According to DFT (PBEsol), osmium on the ruthenium site at the prism-plane a-type edge dislocation in Ru (P6<sub>3</sub>/mmc) (b = 1/3⟨11-20⟩, ξ ∥ [0001], gliding on (1-100), periodic images of the defect 8.5 Å apart along the line) has a shortest interatomic distance to Os at the core of 2.66 Å, a net charge of Os at the dislocation core from Löwdin population analysis of 0.23 e, a distance of the lowest-energy site from the dislocation core centre of 5.8 Å and an excess Voronoi volume of its most stable site in the clean dislocation core of 7.0 %.